{"compound": "In", "space_group": "P63/mmc, #194", "method": "GGA-PBEsol", "crystallographic density D_x [g/cm3]": 7.529, "nearest-neighbor distance averaged over all atoms [Å]": 3.261, "lattice constant a [Å]": 3.261, "unit cell dimension c [Å]": 11.00, "average nearest-neighbor distance at the 12-coordinate In site [Å]": 3.297, "measured": "In (face-centred tetragonal, I4/mmm): density 7.31 g/cm³ (293 K)"}
{"compound": "Ta3Co8Al", "space_group": "R3m", "method": "PW91", "remark": "doubtful: the result may have an error that comes from the set-up or the analysis", "spin polarisation in the vicinity of the Fermi level [%]": -11.60, "largest on-site spin moment [Bohr magnetons]": 0.287}
{"compound": "BiCr2MoO8", "space_group": "C2/m, #12", "method": "PBE+U", "ΔE_f [eV per atom]": -1.93}
{"compound": "Al2FeLa3O9", "space_group": "P4/mmm, #123", "system": "uniaxial strain ε = +2% along [001]", "method": "PET-OMat-S (machine-learned potential)", "atomic volume [Å³ per atom]": 11.3}